CuSH (P2_1)
functional: r2SCAN+rVV10
electron effective mass at 19° from [10−1]: 0.33 m0
conduction-band effective mass along b: 0.46 m0
electron effective mass at 4° from [101]: 0.72 m0

LaGaSe2 (Cm)
functional: r2SCAN+rVV10
electron effective mass m_e* along the a direction: 0.36 m0
conduction-band effective mass along b: 0.54 m0
conduction-band effective mass normal to the (001) plane: 2.4 m0

SrNpBr6 (C2/m)
functional: r2SCAN+rVV10
electron effective mass at 11° from the normal to the ab plane: 4.9 m0
electron effective mass along a direction 11° from [100]: 8.2 m0
conduction-band effective mass along b: 14 m0

SrCa2I6 (C2/m)
functional: r2SCAN+rVV10
conduction-band effective mass along b: 0.53 m0
electron effective mass at 28° from the normal to the ab plane: 0.63 m0
electron effective mass at 6° from [10−1]: 0.89 m0

CaMnSnBr6 (P-31c)
functional: r2SCAN+U+rVV10
electron mass m* in the basal (ab) plane: 0.84 m0
m_e*[001]: 0.59 m0

PbPtO2 (Imma)
functional: r²SCAN
electron effective mass m_e* along the a direction: 0.56 m0
m_e*[001]: 0.71 m0
conduction-band effective mass along b: 1.8 m0

TmMoO4 (C2/c)
functional: r2SCAN+U
effective mass of electrons at an angle of 20° to the crystallographic c axis: 0.79 m0
conduction-band effective mass along b: 1.4 m0
electron mass in a direction 20° away from the perpendicular to the b–c plane: 2.3 m0

RbTlS3 (P21)
functional: r2SCAN+rVV10
conduction-band effective mass along b: 0.66 m0
electron effective mass at 5° from the normal to the ab plane: 0.74 m0
electron effective mass along a direction 5° from [100]: 3.5 m0

LiSrLa3FeO8 (Amm2)
functional: r2SCAN+U
conduction-band effective mass along b: 33 m0
electron effective mass m_e* along the a direction: 36 m0

TlPrIn2I6 (R3)
functional: r2SCAN+rVV10
electron mass m* in the basal (ab) plane: 2.7 m0
m_e*[001]: 1.7 m0

MgMnI4 (C2/m)
functional: r2SCAN+U+rVV10
conduction-band effective mass along b: 0.49 m0

B6As (R-3m)
functional: r²SCAN
electron mass m* in the basal (ab) plane: 0.48 m0
m_e*[001]: 0.22 m0